DFT results

stannite Cu2HgSnSe4 in I-42m, no. 121 by r2SCANh → computed HOMO-LUMO gap 0.165 eV